DFT results

- hydroxylated (101) face of α-cristobalite SiO2 with 4.9 OH nm⁻² present as single silanols, band of the O-H stretch of OH bonded to Hf (the highest in wavenumber of 3 such; one mode per cell) at the reacting site before the step Hf-O-H* + SiMe3(NMe2) → Hf-O-SiMe3* + HNMe2 (earlier: HfCl4 binds at O-H and loses Cl as HCl, then H2O replaces the grafted group's Cl with OH, releasing HCl (three times)), 1.6 nm² surface cell: DFT (PBEsol) mean bond distance of the stretching bonds 0.964 Å